Calculated properties

formula & system & functional & remark & O 1s binding energy (referenced to the vacuum level of the adsorbate-free surface, calibrated to one measured line) [eV] & O 1s core-level shift with respect to the substrate line [eV] \\
\hline
α-cristobalite SiO2(101) surface with 4.9 single silanol groups per nm² & O atom (in C2H8AlHfO3; bonded to H, Al and Hf) of the adsorbed product of the step Hf-O-H* + AlMe3 → Hf-O-AlMe2* + CH4 (earlier: HfCl4 binds at O-H and loses Cl as HCl, then H2O replaces the grafted group's Cl with OH, releasing HCl (three times)), at a coverage of 0.61/nm² & HSE06 ΔSCF on r²SCAN+rVV10 geometries & its lab check passed, but had no case like this; the product may have lower forms & 538.80 & 0.85 \\
amorphous HfO2 with 6.7 OH per nm² & surface O atom (bonded to H and 2 Hf, and to Zr of the adsorbate; 2.2 Å below the adsorbate-free surface's top heavy atom) beside intact adsorbed ZrCl4, coverage 0.84 per nm² & PBEsol ΔSCF on r²SCAN+rVV10 geometries & its lab check passed, but had no case like this; one small patch, and a learned potential made the glass; a bond of the surface opens & 536.60 & 2.09 \\